DFT results

| Crystal | Symmetry | System | Method | Remark | Result |
|---|---|---|---|---|---|
| alpha-quartz GeO2 | P3121 | vacancy of Ge, charge -3, spin 1/2, about C1 symmetry | HSE06 | this charge is never the stable one | sum of Ge atomic spin populations -0.01 electrons; sum of O atomic spin populations 1.01 electrons |
| HfZrO4 | Pc | Ge on Hf's site, polar orthorhombic phase, Hf and Zr in alternate (001) planes, charge -1, spin 1/2, about C1 symmetry | PBEsol on HSE06 geometries | this charge is never the stable one | sum of Ge atomic spin populations 0.41 electrons; sum of Hf atomic spin populations 0.03 electrons; sum of O atomic spin populations 0.50 electrons; sum of Zr atomic spin populations 0.05 electrons |
| zinc-blende SiGe | - | complex of a vacancy on the Ge sublattice and a vacancy on the Si sublattice, ordered alloy, -2 charge state, total spin 1, near-Cs symmetry | r²SCAN on HSE06 geometries | - | sum of Ge atomic spin populations 1.24 electrons; sum of Si atomic spin populations 0.76 electrons |
| β-Si3N4 | - | complex of Ge on the Si site and a vacancy on the N sublattice, charge state -2, total spin 1/2, N site with CN = 3 (avg. N–Si 1.74 Å), point group ≈ Cs | r²SCAN on HSE06 geometries | - | sum of Ge atomic spin populations 0.33 electrons; sum of N atomic spin populations 0.36 electrons; sum of Si atomic spin populations 0.31 electrons |
| Si2N2O | Cmc21 | Ge on Si's site, charge -1, spin 1/2, about C1 symmetry | DD-PBE0 on HSE06 geometries | this charge is never the stable one | sum of Ge atomic spin populations 0.44 electrons; sum of N atomic spin populations 0.30 electrons; sum of O atomic spin populations 0.22 electrons; sum of Si atomic spin populations 0.05 electrons |